Calculated properties

- clean Cu(111), Ru atom (bonded to 5 C, and to 2 Cu of the surface) of intact adsorbed tricarbonyl(1,3-cyclohexadiene)ruthenium, surface coverage 1.14 nm⁻²: r2SCAN+rVV10 (remark: partly dissociated, with a bond stretched by over 18%; at best metastable, as a reacted form is lower) length of the shortest ruthenium–carbon bond 1.87 angstrom, maximum Ru–C bond length 2.50 angstrom, shortest Ru(adsorbate)–Cu(surface) bond length 2.55 angstrom, d_max(Ru–Cu_surf) 2.57 angstrom, z coordinate relative to the highest non-hydrogen atom of the slab without adsorbate 2.1 angstrom